Simulation summary

crystal	symmetry	system	theory	remark	result	measured
Mn3C6N8S3	P-6	-	r²SCAN+U+rVV10, by a search for non-collinear orders	-	net moment with spins free to turn 0.00 μB per formula unit	-
AlRuO3	I4/mmm	-	r²SCAN	-	volume 10.5 Å³/atom	-
Mg3RuO6	R-3	-	r²SCAN	-	shear modulus 62 GPa; Young's modulus 164 GPa	-
Be2GeON2	Cc	-	r²SCAN	-	density 4.38 g/cm³; energy above competing phases 130 meV/atom; cohesive energy 5.35 eV/atom	-
Cs2BaSnTe4	I-42m	-	HSE06	-	calculated least direct gap 2.05 eV	-
vanadium(III) oxyfluoride	P2_12_12_1	couplings: orders-hse06, transition: Curie, tesla: 5	HSE06 fit to orders, Monte Carlo	-	Curie temperature by the fit to orders in HSE06 155 K	-
Fe2ScSbS5	P2_1/c	-	r²SCAN+rVV10	-	energy of formation -0.86 eV/atom	-
RuRe2O6	Pbcn	-	r²SCAN	-	largest atomic moment 0.20 μB; magnetisation 0.00 T; size of the spin polarisation at Fermi level 0.00 %; lead of parallel spins over the best other order -5 meV per magnetic atom	-
LuSc3O6	Pcca	-	r²SCAN	-	calculated band gap 4.44 eV	-
La3YSc3AlO12	P1	-	r²SCAN	-	density 5.71 g/cm³; energy above competing phases 36 meV/atom; cohesive energy 7.03 eV/atom	-
Ta3Bi5	Pmma	-	PET-MAD, harmonic, on a structure that the potential relaxed and DFT didn't	-	lowest optical phonon at Γ (negative if imaginary) by a learned potential 2 cm⁻¹; highest phonon at Γ without the LO shift by a learned potential 163 cm⁻¹; lowest phonon among the waves that double the cell (negative if imaginary) by a learned potential 1 cm⁻¹; most imaginary phonon (negative, or 0 if there is none) by a learned potential 0 cm⁻¹; top of the phonon spectrum by a learned potential 163 cm⁻¹; mean phonon frequency by a learned potential 85 cm⁻¹	-
Nb2VSe8S	P2_1/m	-	r²SCAN+rVV10	-	energy of formation -0.76 eV/atom	-
Zn2O(CN2)	P4/nmm	-	r²SCAN+rVV10	-	density 4.82 g/cm³; energy above competing phases 259 meV/atom; cohesive energy 4.33 eV/atom	-
BaFe2Ge2	I4/mmm	-	r²SCAN	-	largest atomic moment 2.77 μB; magnetisation 0.00 T; size of the spin polarisation at Fermi level 0.00 %; lead of parallel spins over the best other order -96.7 meV per magnetic atom	-
CuHg3AlO5	P1	-	r²SCAN+rVV10	-	largest atomic moment 0.60 μB; magnetisation 0.00 T; lead of parallel spins over the best other order -27 meV per magnetic atom	-
SrMo6Se6	P-1	-	GW (G₀W₀@HSE06)	-	calculated band gap 0.30 eV	-
zinc blende aluminum monophosphide	-	-	r²SCANh	-	calculated least direct gap 4.44 eV; density 2.35 g/cm³	smallest direct gap 3.56 eV (300 K), density 2.4 g/cm³ (cubic, 300 K)
SrSb2Te4	Pnma	-	r²SCAN	-	density 5.73 g/cm³; energy above competing phases 55 meV/atom; cohesive energy 2.90 eV/atom	-
V4O5	I4/m	-	r²SCAN	-	density 5.26 g/cm³; energy above competing phases 1 meV/atom; cohesive energy 6.15 eV/atom	-
Ti18Ru9Si8	P-31m	-	the learned potential PET-MAD, at its own relaxed structure and not DFT's	-	volume in a learned potential, at its own relaxed structure 14.90 Å³ per atom; formation energy in a learned potential, at its own relaxed structures -0.811 eV per atom; energy above rivals in a learned potential, at its own relaxed structures 44 meV per atom	-
boron nitride	P6_3/mmc	-	GW (G₀W₀@r²SCAN)	-	calculated band gap 5.72 eV	band gap 6.4 eV (hexagonal, approximate)
Cu2PdO3	C2/c	-	r²SCAN+U	-	calculated band gap 1.21 eV	-
CoMnO3(OH)	Pmn2_1	-	r²SCAN	-	density 5.41 g/cm³; energy above competing phases 19 meV/atom; cohesive energy 4.65 eV/atom	-
Fe5N	C222_1	-	r²SCAN	-	energy of formation 0.00 eV/atom	-
Mg2NbN3	Imm2	-	r²SCAN	-	calculated least direct gap 2.01 eV	-
(1 0 1) NaAgNb4Br4F24 surface	P-1	-	r²SCAN+rVV10	perhaps lowered by a distortion	surface energy 0.33 J/m2	-
TiW2B4	Immm	-	r²SCAN	-	bulk modulus 323 GPa	-
Sr2MgRhO6	I4/m	-	HSE06	-	net moment 0.00 μB/atom	-
YAl3Se6	P2	-	r²SCAN+rVV10	-	volume 25.4 Å³/atom	-
La3ScO6	Pm	no spin	r²SCAN+U	-	density 6.23 g/cm³	-
La2ScAlO6	P2_1/c	-	r²SCAN	-	bulk modulus 178 GPa	-
ScMnSi2	Pmmn	-	r²SCAN	-	energy of formation -0.50 eV/atom	-